Calculated properties

Mo(CH3C(O)CHC(CH2)O)* → Mo* + CH3C(O)CHC(CH2)O* on Mo(321) / rev-vdW-DF2 (remark: this method puts whole depositions too far uphill) / reaction energy (each species adsorbed separately): 0.03 eV
decomposition of surface-bound CCO to surface-bound C2 and oxygen adatom on Ru(0001) / rev-vdW-DF2 (remark: not checked against measurements) / reaction energy (each species adsorbed separately): -0.15 eV